First-principles data

Crystal & Space group & Case & Functional & Remark & Net p spin on the atom (in its PAW sphere) [electrons] \\
\hline
α-aluminum oxide & R-3c & H_i-Ca_Al pair, charge -1, spin 1/2, about C1 symmetry, nucleus: O with 4 Al at 1.86 to 2.01 Å and 1 H at 2.01 Å, 2.01 Å from the atom with the most spin & DFT-HSE06 & this charge is never the stable one & 0.045 \\
tetragonal germania & - & point defect Sc_Ge, charge 0, spin 1/2, about Cs symmetry, nucleus: O with 2 Ge at 1.95 to 1.97 Å and 1 Sc at 2.16 Å, with the most spin & DFT-HSE06 & - & 0.637 \\
wurtzite AlN & P63mc & Ga on Al's site next to a vacancy of Al, charge -1, spin 1, about C1 symmetry, nucleus: N with 3 Al at 1.80 to 1.82 Å, 3.45 Å from the atom with the most spin & DFT-HSE06 & - & 0.065 \\
polar orthorhombic hafnia & Pca21 & H_i-F_O pair, charge -1, spin 1/2, on the O site with 3 Hf at a mean 2.10 Å, about C1 symmetry, nucleus: O with 3 Hf at 2.04 to 2.14 Å and 1 H at 2.31 Å, 2.14 Å from the atom with the most spin & DFT-HSE06 & this charge is never the stable one; the electron may be partly the host's own & 0.020 \\